Calculated properties

[r2SCAN] MoCo5 (P-62m) (remark: doubtful): density of states within about 0.2 eV of the Fermi level = 0.982 states/eV per atom, spin polarisation near the Fermi level = -38.45 %, largest spin moment on one atom = 1.602 μB
[HSE06] TiCu2Al (Fm-3m), (001) in-plane biaxial strain of +0.8%: density of states within about 0.2 eV of the Fermi level = 0.332 states/eV per atom, mean Fermi velocity = 6.515 10⁵ m/s, energy relative to the unstrained cell = 0.396 meV/atom, mean in-plane stress, positive in tension = 0.586 GPa
[HSE12+SOC] LaAuZnGa2 (I-4m2): density of states within about 0.2 eV of the Fermi level = 0.280 states/eV per atom
[OFR2] ScCu4In (F-43m), under uniaxial strain of +1.6% in the [001] direction: density of states within about 0.2 eV of the Fermi level = 0.107 states/eV per atom, energy relative to the unstrained cell = 1.383 meV/atom, uniaxial stress, positive in tension = 2.286 GPa
[WC] MnPt4 (I4/m) (remark: not the ground state): density of states within about 0.2 eV of the Fermi level = 1.316 states/eV per atom, spin polarisation near the Fermi level = 10.19 %, largest spin moment on one atom = 3.758 μB
[WC] HfPdNi2Ge2 (P4mm), (001) in-plane biaxial strain of +3%: density of states within about 0.2 eV of the Fermi level = 0.937 states/eV per atom
[PBEsol] W5Ru3 (Cmmm): density of states within about 0.2 eV of the Fermi level = 0.590 states/eV per atom, shear modulus (Hill average) = 125.7 GPa, Young's modulus (Hill average) = 333.4 GPa, Poisson's ratio (Hill average) = 0.326, longitudinal speed of sound in a polycrystal = 5.355 km/s, transverse speed of sound in a polycrystal = 2.720 km/s
[mBEEF] TaIrGe (P-6m2): density of states within about 0.2 eV of the Fermi level = 0.253 states/eV per atom
[LDA] Cu2PbCl6 (R3): density of states within about 0.2 eV of the Fermi level = 0.497 states/eV per atom
[OFR2] Ta3W (P4/mmm): density of states within about 0.2 eV of the Fermi level = 1.060 states/eV per atom, mean Fermi velocity = 5.761 10⁵ m/s
[PBEsol] BaSc2Zn2 (Cmmm): density of states within about 0.2 eV of the Fermi level = 1.432 states/eV per atom, shear modulus (Hill average) = 13.65 GPa, Young's modulus (Hill average) = 35.98 GPa, Poisson's ratio (Hill average) = 0.318, longitudinal speed of sound in a polycrystal = 3.321 km/s, transverse speed of sound in a polycrystal = 1.716 km/s
[PBEsol] Hf2InN (R-3m): density of states within about 0.2 eV of the Fermi level = 0.359 states/eV per atom, mean Fermi velocity = 4.687 10⁵ m/s, shear modulus (Hill average) = 84.59 GPa, Young's modulus (Hill average) = 214.4 GPa, elastic constant C11 = 287.5 GPa, elastic constant C12 = 72.72 GPa
[HSE06] Ti4RuCu3 (P4mm): density of states within about 0.2 eV of the Fermi level = 0.480 states/eV per atom
[r2SCAN] L12 NbIr3, under uniaxial strain of +1% in the [111] direction: density of states within about 0.2 eV of the Fermi level = 0.349 states/eV per atom, mean Fermi velocity = 6.519 10⁵ m/s, energy relative to the unstrained cell = 2.855 meV/atom, uniaxial stress, positive in tension = 6.123 GPa
[r2SCAN] Ca3GaO (Pm-3m): density of states within about 0.2 eV of the Fermi level = 0.680 states/eV per atom, shear modulus (Hill average) = 20.93 GPa, Young's modulus (Hill average) = 55.83 GPa, elastic constant C11 = 62.55 GPa, elastic constant C12 = 52.59 GPa, elastic constant C44 = 48.47 GPa
[OFR2] Hf4Ni (I4/m), at 6 GPa: density of states within about 0.2 eV of the Fermi level = 1.223 states/eV per atom